DFT results

Formula, Space group, Theory, Remark, Density [g/cm³]
Co2SrN2, Ibam, r2SCAN, elastically unstable, 5.17
Al8Pd2Ce, C2/m, r2SCAN, -, 4.86
Hf2NiPt9, P4/mmm, r2SCAN, -, 19.3
C14H24FeKN8, I4/m, r²SCAN+rVV10, -, 1.48
MnTa2S5, Cmcm, r²SCAN+rVV10, elastically unstable, 5.83
MgBiO3, Pnma, r2SCAN, -, 7.86
Nb3SiP6O24, R3, r2SCAN, -, 3.17
Co5LaSr4O15, C2, r²SCAN+U, -, 5.94
Hf3Mn2Rh, P4/mmm, r2SCAN, -, 12.9
YbPO4, I41/a, r2SCAN, -, 7.07
Ga3Zn5, Cmmm, r2SCAN, elastically unstable, 7.22
RuCuF5, Imm2, r2SCAN, -, 4.48
Sn4CuNi3Ca2, P-4m2, r2SCAN, -, 6.62
Zr4AuC2Bi, P-6m2, r2SCAN, -, 9.23
Al4Au3CuBa2, P-4m2, r2SCAN, -, 7.73
Pd2YbSi, Pnma, r2SCAN, -, 9.90